Relaxed structures from a DFT study of Mg on Ga's site next to a vacancy of As in GaAs (F-43m)

They can include metastable forms and reference structures, such as a clean host or a free molecule. Learned potentials proposed many of the starting structures, and made any amorphous part.

A periodic cell (As127Ga127Mg, charge -1, net moment 1 μB), relaxed in HSE06:
255
Lattice="-11.3671 11.3671 11.3671 11.3671 -11.3671 11.3671 11.3671 11.3671 -11.3671" pbc="T T T"
Ga 11.397 8.563 -8.532
As 9.923 10.078 -7.252
As 12.781 7.11 -7.099
Ga 8.537 8.612 -5.773
Ga 5.692 5.698 -5.693
Ga 11.369 5.691 -5.685
As 12.785 4.264 -4.261
As 15.633 7.099 -4.256
As 9.941 7.155 -4.315
As 7.114 9.963 -4.284
As 18.478 4.246 -4.244
Ga 5.691 2.849 -2.851
Ga 8.531 5.717 -2.876
Ga 5.692 8.536 -2.858
Ga 11.369 8.534 -2.859
Ga 8.532 11.38 -2.855
Ga 5.683 14.214 -2.851
Ga 11.362 2.844 -2.844
Ga 17.057 2.833 -2.822
Ga 2.848 5.682 -2.844
Ga 14.21 5.68 -2.837
Ga 2.827 17.074 -2.825
As 1.382 1.438 -1.353
As 7.105 1.422 -1.424
As 12.779 1.421 -1.422
As 4.293 4.282 -1.429
As 9.942 4.281 -1.439
As 15.626 4.253 -1.414
As 1.412 7.081 -1.414
As 7.117 7.122 -1.433
As 12.785 7.108 -1.427
As 4.263 9.943 -1.427
As 9.95 9.954 -1.43
As 1.426 12.789 -1.425
As 7.102 12.789 -1.427
As 4.26 15.637 -1.425
As 1.412 18.503 -1.404
Ga 5.677 0.008 0.008
Ga 8.525 2.849 -0.01
Ga 14.201 2.836 0.008
Ga 2.856 2.856 -0.039
Ga 0 5.634 0.011
Ga 17.075 5.645 0.006
Ga 5.702 5.697 -0.009
Ga 11.363 5.689 -0.005
Ga 2.839 8.513 -0.004
Ga 8.533 8.537 -0.005
Ga 14.217 8.515 0.001
Ga 0.004 11.365 -0.001
Ga 5.682 11.367 -0.003
Ga 2.842 14.216 -0.001
Ga 8.521 14.208 -0.001
Ga -0.005 17.074 0.009
Ga 19.918 2.549 0.235
Mg -0.29 0.365 0.365
As 1.383 -1.353 1.438
As 7.105 -1.424 1.422
As 12.779 -1.422 1.421
As 4.254 1.422 1.422
As 9.942 1.421 1.422
As 15.627 1.418 1.419
As 18.499 4.206 1.439
As 1.449 4.251 1.419
As 7.109 4.265 1.419
As 12.78 4.267 1.422
As -1.418 7.082 1.423
As 4.274 7.107 1.417
As 9.947 7.111 1.421
As 15.642 7.083 1.423
As 1.421 9.94 1.418
As 7.109 9.953 1.419
As -1.418 12.788 1.422
As 4.262 12.79 1.42
As 1.422 15.639 1.42
Ga 19.92 0.237 2.548
Ga -0.018 2.686 2.686
Ga 5.691 -2.851 2.849
Ga 11.362 -2.844 2.844
Ga 17.057 -2.822 2.833
Ga 8.525 -0.01 2.849
Ga 14.201 0.007 2.836
Ga 5.682 2.831 2.832
Ga 11.36 2.847 2.847
Ga 2.851 5.678 2.839
Ga 8.526 5.685 2.841
Ga 14.195 5.693 2.848
Ga -0.003 8.514 2.836
Ga 5.688 8.529 2.84
Ga 11.363 8.533 2.848
Ga 2.839 11.365 2.837
Ga 8.527 11.371 2.847
Ga 0.004 14.216 2.84
Ga 5.683 14.21 2.846
Ga 2.842 17.064 2.845
Ga 2.856 -0.039 2.856
Ga 17.025 2.858 2.858
Ga -2.827 5.65 2.852
As 18.478 -4.244 4.246
As 18.5 1.439 4.206
As -1.376 4.191 4.191
As 12.785 -4.261 4.264
As 4.293 -1.43 4.282
As 9.942 -1.439 4.281
As 15.627 -1.414 4.253
As 1.45 1.419 4.252
As 7.109 1.419 4.265
As 12.78 1.422 4.267
As 4.274 4.26 4.26
As 9.947 4.273 4.273
As 15.607 4.274 4.274
As -4.258 7.088 4.258
As 1.422 7.097 4.255
As 7.108 7.106 4.262
As 12.782 7.117 4.274
As -1.426 9.939 4.257
As 4.257 9.945 4.257
As 9.946 9.954 4.272
As -4.268 12.787 4.266
As 1.421 12.788 4.262
As 7.104 12.79 4.268
As -1.42 15.639 4.255
As 4.263 15.633 4.267
Ga 0 0.011 5.634
Ga 17.075 0.006 5.644
Ga 0.001 5.644 5.644
Ga 5.692 -5.693 5.698
Ga 11.369 -5.686 5.691
Ga 8.531 -2.876 5.717
Ga 2.848 -2.845 5.683
Ga 14.21 -2.837 5.68
Ga 5.702 -0.009 5.697
Ga 11.363 -0.005 5.689
Ga 2.851 2.839 5.679
Ga 8.526 2.841 5.685
Ga 14.195 2.848 5.693
Ga -2.827 2.852 5.65
Ga 5.687 5.681 5.681
Ga 11.359 5.704 5.704
Ga 17.043 5.688 5.688
Ga -2.847 8.517 5.681
Ga 2.836 8.52 5.678
Ga 8.524 8.525 5.69
Ga -5.695 11.371 5.696
Ga -0.007 11.365 5.675
Ga 5.676 11.365 5.68
Ga -2.838 14.215 5.673
Ga 2.843 14.21 5.687
Ga 8.537 14.191 5.704
As 12.781 -7.099 7.11
As 15.633 -4.256 7.099
As 1.412 -1.414 7.081
As 7.117 -1.433 7.122
As 12.785 -1.427 7.108
As -1.418 1.422 7.083
As 4.274 1.417 7.107
As 9.947 1.421 7.111
As 15.642 1.422 7.083
As -4.259 4.258 7.088
As 1.422 4.254 7.097
As 7.108 4.262 7.106
As 12.782 4.274 7.117
As -7.11 7.112 7.112
As -1.419 7.08 7.081
As 4.256 7.097 7.097
As 9.951 7.134 7.134
As -4.267 9.942 7.105
As 1.41 9.941 7.094
As 7.088 9.941 7.093
As -7.117 12.786 7.125
As -1.424 12.789 7.099
As 4.261 12.785 7.111
As 9.945 12.784 7.137
As -4.255 15.64 7.092
As 9.941 -4.315 7.155
Ga 5.692 -2.858 8.536
Ga 11.369 -2.859 8.534
Ga 2.839 -0.005 8.513
Ga 8.533 -0.005 8.537
Ga 14.217 0.001 8.515
Ga -0.003 2.835 8.514
Ga 5.688 2.839 8.529
Ga 11.363 2.848 8.533
Ga -2.847 5.681 8.517
Ga 2.836 5.677 8.52
Ga 8.524 5.69 8.525
Ga -5.699 8.538 8.538
Ga -0.008 8.511 8.511
Ga 5.676 8.517 8.517
Ga 8.523 11.317 8.54
Ga -2.845 11.366 8.522
Ga 2.825 11.364 8.517
Ga 11.397 -8.533 8.563
Ga 8.537 -5.773 8.612
Ga 11.33 8.593 8.593
Ga -8.569 11.405 8.584
As 4.263 -1.427 9.943
As 1.421 1.418 9.94
As -1.426 4.257 9.94
As 4.257 4.257 9.945
As -4.267 7.105 9.942
As 1.41 7.094 9.941
As 7.088 7.093 9.942
As -1.424 9.938 9.938
As 4.231 9.928 9.929
As 7.114 -4.284 9.963
As 9.95 -1.431 9.955
As 7.109 1.419 9.953
As 9.946 4.272 9.954
As -7.118 9.959 9.959
As 9.947 10.029 10.029
As 7.098 12.749 9.954
As 9.923 -7.252 10.078
Ga 8.523 8.54 11.317
Ga 5.651 11.34 11.341
Ga 8.532 -2.856 11.38
Ga 0.004 -0.001 11.365
Ga 5.682 -0.004 11.368
Ga 2.839 2.837 11.366
Ga 8.527 2.847 11.371
Ga -5.695 5.695 11.371
Ga -0.007 5.675 11.365
Ga 5.676 5.68 11.365
Ga -2.845 8.522 11.366
Ga 2.825 8.516 11.364
Ga -8.569 8.584 11.405
Ga -0.007 11.364 11.364
As 7.099 9.955 12.749
As 1.426 -1.425 12.789
As 7.102 -1.427 12.789
As -1.418 1.422 12.788
As 4.262 1.419 12.79
As -4.268 4.266 12.787
As 1.421 4.261 12.788
As 7.104 4.268 12.79
As -7.117 7.125 12.786
As -1.424 7.099 12.789
As 4.262 7.111 12.785
As 9.946 7.137 12.784
Ga 5.683 -2.851 14.215
Ga 2.842 -0.001 14.216
Ga 8.521 -0.001 14.209
Ga 0.004 2.839 14.216
Ga 5.683 2.845 14.21
Ga -2.838 5.673 14.215
Ga 2.843 5.687 14.21
Ga 8.537 5.703 14.191
As 4.26 -1.425 15.637
As 1.422 1.42 15.639
As -1.42 4.255 15.639
As 4.263 4.267 15.633
As -4.255 7.092 15.64
Ga 2.827 -2.825 17.074
Ga -0.005 0.009 17.074
Ga 2.842 2.844 17.064
As 1.412 -1.404 18.503

A periodic cell (As127Ga127Mg, charge -2), relaxed in r2SCAN:
255
Lattice="-11.3357 11.3357 11.3357 11.3357 -11.3357 11.3357 11.3357 11.3357 -11.3357" pbc="T T T"
Ga 11.371 8.496 -8.486
Ga 8.512 11.337 -8.502
As 7.084 7.09 -7.082
As 9.934 9.922 -7.085
As 7.087 12.752 -7.086
Ga 8.512 8.506 -5.672
As 9.936 7.088 -4.263
As 7.084 9.915 -4.257
Ga 14.304 5.693 -2.97
Ga 8.513 5.675 -2.851
Ga 5.662 8.489 -2.85
Ga 5.672 2.831 -2.827
Ga 11.359 2.846 -2.846
Ga 11.357 8.504 -2.842
Ga 8.504 11.329 -2.836
Ga 5.664 14.16 -2.831
Ga 2.84 17.003 -2.819
As 12.829 7.076 -1.493
As 1.427 1.411 -1.406
As 7.086 1.42 -1.402
As 4.242 4.253 -1.421
As 9.935 4.265 -1.436
As 15.61 4.261 -1.45
As 7.086 7.082 -1.428
As 4.24 9.899 -1.436
As 9.926 9.91 -1.42
As 7.081 12.737 -1.417
As 4.25 15.573 -1.417
As 1.467 18.429 -1.366
Ga 11.387 5.68 -0.051
Ga 0.031 -0.017 0.022
Ga 11.335 0.008 0.003
Ga 2.848 2.825 0.014
Ga 14.186 2.847 -0.024
Ga 8.516 2.852 -0.011
Ga 5.666 5.666 -0.007
Ga 2.803 8.487 -0.03
Ga 8.508 8.494 -0.007
Ga 5.661 11.303 -0.018
Ga 11.334 11.332 0.005
Ga 2.824 14.155 -0.009
Ga 8.487 14.158 0.016
Ga 0.014 17.003 0.006
Ga 5.624 16.997 0.039
Ga 5.715 -0.024 0.057
As 1.459 -1.423 1.442
As 12.712 -1.432 1.436
As 18.422 -1.414 1.419
As -1.408 1.417 1.411
As 4.264 1.415 1.431
As 15.581 1.416 1.409
As 9.944 1.463 1.405
As 1.412 4.253 1.409
As 7.086 4.258 1.413
As 12.78 4.271 1.399
As 4.235 7.083 1.401
As 9.947 7.078 1.391
As 1.397 9.899 1.406
As 7.086 9.903 1.414
As 4.221 12.692 1.387
As 9.911 12.739 1.424
As 7.043 15.543 1.418
As 1.416 15.573 1.417
As -1.401 18.42 1.433
As 7.105 -1.421 1.48
Ga 16.996 -2.828 2.838
Ga 8.543 0.022 2.804
Ga 14.147 -0.001 2.829
Ga 0.007 2.831 2.838
Ga 5.681 2.831 2.847
Ga 17.005 2.832 2.827
Ga 11.358 2.863 2.821
Ga 2.827 5.666 2.832
Ga 8.515 5.669 2.821
Ga 14.191 5.681 2.824
Ga -0.017 8.489 2.828
Ga 5.661 8.49 2.828
Ga 11.347 8.495 2.826
Ga 2.816 11.303 2.828
Ga 8.495 11.322 2.844
Ga 5.622 14.108 2.789
Ga 0.002 14.16 2.831
Ga -2.826 17.007 2.845
Ga 2.873 16.997 2.791
Ga 11.238 -2.826 2.864
Ga 2.89 -0.024 2.882
Mg 6.117 -3.041 3.285
As 15.573 -1.415 4.249
As 12.765 1.446 4.247
As 9.925 4.26 4.249
As 15.602 4.262 4.248
As 1.417 12.737 4.247
As 7.082 12.742 4.249
As 4.253 15.544 4.21
As 1.465 18.419 4.248
As 12.71 -4.245 4.254
As 4.313 -1.42 4.271
As 9.899 -1.37 4.286
As 1.431 1.421 4.253
As 7.088 1.413 4.254
As -1.419 4.251 4.251
As 4.246 4.258 4.253
As -4.248 7.09 4.251
As 1.406 7.082 4.253
As 7.086 7.08 4.252
As 12.766 7.085 4.25
As -1.423 9.915 4.251
As 4.247 9.903 4.253
As 9.927 9.903 4.252
As -4.252 12.752 4.254
As -1.407 15.584 4.255
Ga 8.138 -2.873 5.308
Ga 11.33 0.025 5.65
Ga 0.032 17.014 5.648
Ga 11.266 -5.637 5.69
Ga 2.909 -2.816 5.661
Ga 14.141 -2.836 5.658
Ga 0.024 -0.002 5.674
Ga 5.637 0.023 5.709
Ga 16.998 -0.002 5.663
Ga -2.832 2.832 5.675
Ga 8.493 2.835 5.659
Ga 14.181 2.848 5.664
Ga 2.822 2.852 5.682
Ga -5.657 5.671 5.676
Ga -0.017 5.675 5.679
Ga 5.654 5.669 5.681
Ga 11.342 5.67 5.669
Ga -2.839 8.506 5.679
Ga 2.827 8.494 5.674
Ga 8.511 8.491 5.677
Ga -5.668 11.337 5.679
Ga -0.002 11.33 5.67
Ga 5.677 11.322 5.662
Ga 11.354 11.308 5.678
Ga 8.536 14.115 5.703
Ga -2.827 14.168 5.671
Ga 2.85 14.159 5.653
As 4.463 -4.309 6.864
As 9.767 -4.158 6.933
As 12.722 -7.075 7.076
As 15.571 -4.256 7.073
As 1.44 -1.43 7.084
As 7.118 -1.368 7.067
As 12.732 -1.411 7.071
As -1.41 1.415 7.092
As 9.919 1.438 7.086
As 15.583 1.413 7.082
As 4.239 1.463 7.111
As -4.247 4.249 7.096
As 1.397 4.265 7.102
As 7.083 4.26 7.091
As 12.76 4.26 7.089
As -7.069 7.084 7.101
As -1.43 7.088 7.102
As 4.224 7.078 7.113
As 9.937 7.086 7.104
As -4.251 9.922 7.101
As 1.413 9.911 7.093
As 7.085 9.903 7.093
As 4.258 12.739 7.077
As 9.943 12.703 7.109
As -7.091 12.753 7.095
As -1.41 12.751 7.093
As -4.251 15.586 7.083
As 1.448 15.592 7.064
Ga 8.523 -5.637 8.433
Ga 5.697 -2.826 8.404
Ga 11.246 -2.846 8.412
Ga 14.149 -5.671 8.496
Ga 2.836 0.008 8.501
Ga 8.483 0.026 8.498
Ga 14.155 -0.012 8.49
Ga -0.012 2.846 8.526
Ga 11.331 2.842 8.498
Ga 5.655 2.863 8.524
Ga -2.855 5.679 8.534
Ga 8.502 5.67 8.509
Ga -5.652 8.496 8.537
Ga -0.008 8.504 8.524
Ga 5.659 8.495 8.514
Ga 11.37 8.488 8.537
Ga -8.48 11.318 8.534
Ga -2.828 11.334 8.526
Ga 2.839 11.333 8.501
Ga 8.512 11.308 8.521
Ga 5.681 14.183 8.462
Ga 2.783 5.68 8.554
As 9.909 -7.075 9.889
As 7.088 -4.245 9.876
As 12.703 -4.241 9.87
As 4.269 -1.432 9.879
As 9.904 -1.411 9.898
As 1.411 1.419 9.927
As 7.081 1.447 9.932
As 12.742 1.409 9.909
As 4.233 4.271 9.946
As 9.922 4.26 9.927
As 7.084 7.085 9.933
As -1.418 9.905 9.942
As 4.239 9.91 9.93
As 9.936 9.904 9.942
As 1.425 12.755 9.913
As 7.088 12.754 9.902
As -1.438 4.256 9.95
As -4.254 7.083 9.967
As 1.34 7.075 9.996
As -7.06 9.913 9.962
Ga 8.51 -8.5 11.318
Ga 5.69 -5.658 11.306
Ga 11.329 -5.671 11.315
Ga 2.853 -2.83 11.305
Ga 8.491 -2.837 11.308
Ga 5.662 -0.001 11.314
Ga 11.323 -0.012 11.321
Ga 8.498 2.849 11.348
Ga 5.668 11.339 11.329
Ga 2.809 2.847 11.352
Ga 5.657 5.681 11.358
Ga -8.4 8.459 11.438
Ga -2.841 8.519 11.411
Ga 2.802 8.506 11.355
Ga 8.511 8.493 11.353
Ga -0.136 5.693 11.471
As 7.086 -7.088 12.74
As 9.906 -4.256 12.738
As 4.267 -4.245 12.735
As 1.428 -1.426 12.741
As 7.083 -1.415 12.74
As 4.243 1.416 12.748
As 9.915 1.413 12.75
As 1.384 4.261 12.776
As 7.082 4.262 12.769
As 4.232 7.091 12.769
As -6.95 7.102 12.888
As -1.638 7.027 12.964
Ga 8.498 -5.671 14.164
Ga 5.671 -2.828 14.163
Ga 2.827 0.003 14.17
Ga 8.496 -0.002 14.164
Ga -0.04 2.846 14.183
Ga 5.66 2.832 14.172
Ga 2.804 5.678 14.192
Ga -3.276 5.591 14.553
As 4.252 -1.414 15.588
As 1.4 1.418 15.59
As -1.466 4.247 15.616
As 4.238 4.248 15.588
Ga -5.28 5.594 16.56
Ga 2.851 -2.843 17.013
Ga 2.816 2.836 17.012
Ga 5.662 5.665 17
As 1.44 -1.432 18.439
As -4.222 4.248 18.37
Ga 0.006 2.824 19.844

A periodic cell (As127Ga127Mg, charge -2, net moment 2 μB), relaxed in r2SCAN:
255
Lattice="-11.3357 11.3357 11.3357 11.3357 -11.3357 11.3357 11.3357 11.3357 -11.3357" pbc="T T T"
Ga 11.324 8.53 -8.49
As 7.087 7.091 -7.084
As 12.75 7.094 -7.086
As 9.917 9.954 -7.083
As 7.11 12.771 -7.081
Ga 5.671 5.673 -5.669
Ga 11.336 5.674 -5.669
Ga 8.515 8.524 -5.68
Ga 5.687 11.357 -5.684
As 12.75 4.251 -4.252
As 4.253 7.088 -4.252
As 9.918 7.091 -4.253
As 7.09 9.93 -4.256
As 4.26 12.76 -4.259
As 7.074 4.25 -4.241
As 12.755 9.908 -4.239
Ga 8.518 11.356 -2.852
Ga 5.716 14.184 -2.882
Ga 5.646 2.841 -2.812
Ga 2.837 5.673 -2.827
Ga 8.503 5.673 -2.837
Ga 14.172 5.664 -2.831
Ga 5.676 8.512 -2.842
Ga 11.342 8.499 -2.827
Ga 2.843 11.347 -2.841
Ga 2.842 17.014 -2.833
As 1.398 1.436 -1.379
As 7.074 1.414 -1.411
As 4.22 4.247 -1.386
As 15.589 4.25 -1.415
As 9.916 4.251 -1.415
As 7.086 7.087 -1.419
As 12.756 7.079 -1.408
As 4.256 9.927 -1.423
As 9.92 9.921 -1.419
As 1.419 12.758 -1.42
As 7.092 12.76 -1.426
As 4.273 15.587 -1.44
As 1.42 18.432 -1.411
Ga 5.638 0.02 0.02
Ga 8.493 2.835 0.002
Ga 14.172 2.829 -0.001
Ga 19.826 2.796 0.027
Ga 0.039 5.68 0.027
Ga 5.661 5.673 -0.002
Ga 11.338 5.664 0.006
Ga 2.841 8.506 -0.007
Ga 8.505 8.505 -0.002
Ga 0.005 11.334 -0.002
Ga 5.674 11.346 -0.009
Ga 2.848 14.177 -0.014
Ga -0.001 17.012 0.002
Ga -0.055 0.081 0.082
Ga 2.752 2.89 0.082
As 1.399 -1.38 1.435
As 7.074 -1.411 1.414
As 4.213 1.435 1.435
As 9.916 1.412 1.412
As 15.588 1.415 1.414
As 7.075 4.25 1.42
As 12.757 4.249 1.421
As -1.42 7.062 1.433
As 4.262 7.098 1.414
As 9.918 7.084 1.42
As 1.419 9.919 1.413
As 7.09 9.927 1.414
As -1.416 12.749 1.42
As 4.253 12.757 1.414
As 1.422 15.589 1.412
As -1.416 18.43 1.42
As -1.418 1.52 1.519
As 1.314 4.253 1.519
Ga 5.646 -2.812 2.841
Ga 8.493 0.002 2.834
Ga 14.172 -0.001 2.829
Ga 19.827 0.028 2.794
Ga 5.639 2.846 2.846
Ga 11.335 2.832 2.832
Ga 17.029 2.825 2.824
Ga 2.806 5.68 2.794
Ga 8.495 5.667 2.833
Ga 14.181 5.663 2.844
Ga 0.01 8.477 2.824
Ga 5.671 8.509 2.828
Ga 11.337 8.501 2.839
Ga -2.828 11.325 2.844
Ga 2.835 11.333 2.828
Ga 8.505 11.341 2.833
Ga 0.002 14.17 2.832
Ga 5.669 14.174 2.832
Ga -2.833 17.01 2.834
Ga 2.831 17.012 2.835
Ga 2.752 0.082 2.89
Ga -2.617 5.456 2.967
Mg -0.48 3.313 3.312
As 7.075 -4.241 4.25
As 4.22 -1.386 4.247
As 15.589 -1.414 4.249
As 7.075 1.42 4.249
As 12.756 1.421 4.249
As 1.313 1.521 4.25
As 15.605 4.249 4.249
As -4.173 7.007 4.219
As -1.416 9.901 4.248
As 4.248 9.916 4.249
As 1.413 12.749 4.249
As 12.75 -4.251 4.251
As 9.916 -1.415 4.251
As 4.215 4.254 4.252
As 9.918 4.253 4.252
As 1.398 7.06 4.254
As 7.078 7.083 4.252
As 12.756 7.086 4.257
As 9.918 9.921 4.255
As -4.253 12.749 4.256
As 7.085 12.756 4.252
As -1.419 15.587 4.253
As 4.249 15.589 4.251
Ga -2.62 2.965 5.456
Ga -0.138 5.454 5.453
Ga 5.671 -5.669 5.673
Ga 11.336 -5.669 5.674
Ga 2.836 -2.827 5.673
Ga 8.502 -2.837 5.672
Ga 14.172 -2.83 5.664
Ga 0.04 0.029 5.678
Ga 5.661 -0.002 5.672
Ga 11.337 0.006 5.664
Ga 2.804 2.795 5.678
Ga 8.494 2.834 5.666
Ga 14.181 2.845 5.662
Ga -5.625 5.664 5.663
Ga 5.644 5.656 5.655
Ga 11.334 5.674 5.674
Ga -2.831 8.46 5.664
Ga 2.812 8.483 5.651
Ga 8.496 8.499 5.667
Ga -5.669 11.328 5.677
Ga -0.011 11.324 5.661
Ga 5.664 11.333 5.664
Ga -2.841 14.17 5.674
Ga 2.828 14.167 5.664
As -4.173 4.22 7.007
As -1.387 7.008 7.008
As 7.087 -7.084 7.091
As 12.75 -7.085 7.094
As 4.253 -4.252 7.087
As 9.918 -4.252 7.09
As 7.085 -1.419 7.087
As 12.756 -1.408 7.079
As -1.42 1.433 7.061
As 4.261 1.415 7.096
As 9.918 1.421 7.084
As 1.398 4.256 7.059
As 7.078 4.252 7.082
As 12.756 4.257 7.086
As -7.069 7.078 7.078
As 4.239 7.08 7.079
As 9.919 7.096 7.095
As -4.245 9.904 7.078
As 1.409 9.909 7.077
As 7.082 9.917 7.084
As -1.423 12.748 7.086
As 4.242 12.749 7.079
As -7.091 12.75 7.096
Ga 11.324 -8.489 8.53
Ga 8.514 -5.679 8.524
Ga 5.676 -2.841 8.511
Ga 11.341 -2.826 8.498
Ga 2.84 -0.006 8.504
Ga 8.505 -0.002 8.505
Ga 0.01 2.825 8.476
Ga 5.67 2.828 8.508
Ga 11.337 2.84 8.5
Ga -2.83 5.664 8.46
Ga 2.812 5.651 8.483
Ga 8.496 5.667 8.499
Ga -5.672 8.506 8.505
Ga -0.014 8.454 8.454
Ga 5.657 8.493 8.493
Ga 11.329 8.524 8.524
Ga -2.844 11.328 8.502
Ga 2.823 11.326 8.495
Ga 8.497 11.333 8.509
Ga -8.522 11.356 8.532
Ga -0.005 14.167 8.5
Ga 5.66 14.164 8.498
As 7.09 -4.255 9.929
As 12.755 -4.238 9.908
As 4.256 -1.422 9.926
As 9.92 -1.418 9.92
As 1.419 1.414 9.918
As 7.09 1.414 9.927
As -1.416 4.249 9.901
As 4.248 4.25 9.916
As 9.918 4.255 9.92
As -4.245 7.078 9.903
As 1.409 7.077 9.909
As 7.082 7.085 9.917
As -7.092 9.926 9.926
As -1.417 9.896 9.896
As 4.243 9.913 9.913
As 1.413 12.75 9.916
As 7.072 12.751 9.908
As 9.916 -7.082 9.954
As 9.922 9.95 9.95
Ga 2.843 -2.84 11.346
Ga 0.005 -0.001 11.334
Ga 5.674 -0.008 11.345
Ga -2.828 2.844 11.325
Ga 2.834 2.829 11.333
Ga 8.505 2.833 11.341
Ga -5.669 5.678 11.328
Ga -0.011 5.662 11.324
Ga 5.664 5.665 11.333
Ga -2.844 8.503 11.327
Ga 2.823 8.495 11.326
Ga 8.497 8.508 11.333
Ga -0.008 11.322 11.322
Ga 5.665 11.329 11.329
Ga 5.686 -5.684 11.356
Ga 8.518 -2.851 11.356
Ga -8.522 8.532 11.356
As -1.416 1.42 12.749
As 1.413 4.249 12.749
As -4.252 4.256 12.749
As -1.423 7.086 12.749
As 4.242 7.08 12.749
As 1.413 9.917 12.75
As 7.11 -7.08 12.771
As 4.26 -4.258 12.759
As 1.419 -1.42 12.757
As 7.091 -1.425 12.759
As 4.253 1.415 12.757
As 7.085 4.252 12.755
As -7.091 7.096 12.75
As 7.073 9.909 12.751
Ga 5.716 -2.882 14.183
Ga 2.847 -0.014 14.177
Ga 0.002 2.832 14.17
Ga 5.668 2.833 14.174
Ga -2.84 5.674 14.17
Ga 2.828 5.664 14.167
Ga -0.005 8.501 14.167
Ga 5.661 8.499 14.164
As 4.273 -1.439 15.586
As 1.422 1.412 15.589
As -1.418 4.253 15.587
As 4.249 4.251 15.59
Ga 2.842 -2.833 17.014
Ga -0.001 0.003 17.013
Ga -2.833 2.834 17.01
Ga 2.831 2.835 17.012
As 1.419 -1.411 18.432
As -1.416 1.42 18.43
